1. trigonal BiGeSbO6 in P-31c: r2SCAN volume 12.7 A^3/atom
2. orthorhombic Co3(BO3)2 (cobalt(II) orthoborate) in Pnnm: HSE06 clamped-ion dielectric permittivity ε(∞) 3.52, real part of the refractive index 1.88, n_max − n_min 0.057, sub-bandgap reflectance 0.093, high-frequency polarizability α_∞ 11.4 Å³ per formula unit; vs lab value: refractive index = 1.84 (at 589 nm, least principal value)